Task: estimate the ωB97M-V//ωB97X-D3(BJ) result for the gas-phase dissociation Nb(SiH3)Cl4⁺ (rearranged) → NbCl4⁺ + SiH3 (remark: not checked against measurements).
Answer: dissociation energy at 0 K 1.91 eV

Task: estimate the r2SCAN+rVV10 result for the reaction Hf(OtBu)4 → Hf(OtBu)3* + OtBu* (Hf(OtBu)4 = tetrakis(tert-butoxo)hafnium) at a full inhibitor layer of trimethoxy(propyl)silane (bound by Si(nPr)(OMe)3 → SiC5H13O2* + CH2O* + ½ H2; 2.0 per nm²) on clean W(110) surface (slab cell with a surface area of 1.48 nm²) (remark: not checked against measurements; from a constrained structure, not a true saddle; the inhibitors move aside, over an unknown barrier).
Answer: transition-state energy (relative to the separated reactants) 3.53 eV, activation barrier (from the adsorbed state) 4.60 eV and shift of the transition-state energy by the inhibitor (inhibited less uninhibited surface, each at its best site) 6.44 eV

Q: What does r2SCAN molecular dynamics give for one impact of a neutral 35 eV Ar atom on free sheet of graphene (incident along the normal, aimed at a point 0.1 Å from the middle of the widest gap between the top atoms, on a line that passes 1.32 Å from C at the top and 1.36 Å from C at the top, slab at 0 K) (remark: one trajectory, not a mean)?
A: The kinetic energy of the atoms that stay (at the run's end, after 169 fs) is 9.13 eV, the gain in potential energy (at the run's end, after 169 fs) is 21.45 eV and the energy carried off by the damping that stands for the surrounding solid (at the run's end, after 169 fs) is 2.96 eV.

Q: What does r2SCAN+rVV10 give for acetic acid adsorbed on Si(111), with one H on each top Si atom (coverage 0.87 per nm², intact) (remark: at best metastable, as a reacted form is lower in r2SCAN+rVV10)?
A: The shortest nonbonded distance from adsorbate H to surface H is 1.89 Å, the largest change in C-H bond length on adsorption is 0.007 Å, the largest change in C-O bond length on adsorption is -0.005 Å and the largest change in O-H bond length on adsorption is 0.004 Å.

Task: estimate the PBEsol result for B guest atoms at the symmetric (11-22)[1-100] tilt boundary of hcp Ru (areal solute density 1.06 atoms/nm²) (remark: the same calculation in r2SCAN missed its lab check).
Answer: segregation energy from its most stable site in bulk Ru (negative if bound) (most stable site) -1.62 eV

Task: estimate the PBEsol result for interstitial F at the Σ11 (113)[1-10] symmetric tilt grain boundary in fluorite CoSi2 (one solute atom per 0.94 nm²) (remark: not checked against measurements; the fracture surfaces are metastable).
Answer: Rice-Wang change in the work of separation per solute atom (negative if embrittling) (solute at its most stable site on either fracture surface) -1.91 eV

Q: What does r2SCAN on PBEsol geometries give for random vacancies on the C sublattice of TaC (space group Fm-3m) (C-site fraction 12%, overall site fraction 5.8/100)?
A: The rough share of the projected density of states at the Fermi level (on Ta) is 87 % and the rough share of the projected density of states at the Fermi level (on C) is 13 %.

Q: What does r2SCAN+rVV10 give for a polar o-phase (Pca21) ZrO2 (111) film with 5 layers of metal ions and vacuum on both sides (polar direction c, 46 Å² surface cell with 1 H⁺ attached to the negative face and 1 F⁻ to the positive face) (remark: the same calculation in HSE06 missed its lab check; sensitive to the arrangement of H; the k-mesh can miss a band edge)?
A: The ionisation energy (from the bulk band edge, polarization's positive face) is 7.59 eV and the ionisation energy (from the bulk band edge, polarization's negative face) is 6.46 eV.

Q: What does r2SCAN+rVV10 give for a 4-layer stack of BN in Ab Bc Ca Ab stacking (registry given bottom first, anions in caps)?
A: The lattice constant (fixed at the lone layer's) is 2.498 Å, the electrostatic potential step (vacuum above minus below) is 362.4 mV and the out-of-plane 2D polarization (positive upward) is 3.209 pC/m.

Q: What does B2GP-PLYP-D3(BJ)//ωB97X-D3(BJ) give for the gas-phase electron-impact dissociative ionization e + MoOBr4 → MoBr4⁺ + O + 2e (remark: not checked against measurements)?
A: The thermochemical threshold energy at 0 K is 13.09 eV.

Q: What does PBEsol on HSE06 geometries give for a regular Si-Si bond with added 2 F (charge 0; 1.1 Å into the Si from the interface; nearest its centre are Si at 1.3 Å, O at 1.5 Å and F at 1.5 Å) in a stack of SiO2 on (001) silicon (model 2) (remark: atoms' shifts narrowly missed their lab check; one small model of the interface)?
A: The initial-state O 1s binding-energy shift caused by the defect (one atom 4.5 Å from the defect's centre) is -0.07 eV, the initial-state O 1s binding-energy shift caused by the defect (one atom 4.6 Å from the defect's centre) is -0.06 eV, the initial-state Si 2p binding-energy shift caused by the defect (one atom 5.2 Å from the defect's centre, the lower in value of 2 sorts there) is -0.09 eV, the initial-state Si 2p binding-energy shift caused by the defect (one atom 5.2 Å from the defect's centre, the higher in value of 2 sorts there) is 0.00 eV, the initial-state O 1s binding-energy shift caused by the defect (one atom 5.4 Å from the defect's centre) is -0.03 eV and the initial-state Si 2p binding-energy shift caused by the defect (one atom 5.5 Å from the defect's centre) is -0.25 eV.

Task: estimate the r2SCAN result for an O atom (bonded to 2 Ga and 1 Zn; 2.65 Å from the defect) at interstitial H (charge +1; as a hydroxyl; nearest metals Ga at 2.4 Å, Zn at 2.6 Å, Zn at 2.8 Å, Ga at 2.8 Å and In at 3.0 Å) in amorphous InGaZnO_x (In/Ga/Zn molar ratio 1/1/2) (remark: not checked against measurements; a learned potential made the glass; without the cell's charged background, about 0.2 eV higher per unit of positive charge; with the core hole its sign may differ).
Answer: initial-state O 1s binding-energy shift (relative to its element's mean in the defect-free film) -0.08 eV and initial-state O 1s binding-energy shift (relative to the same atom without the defect) 0.00 eV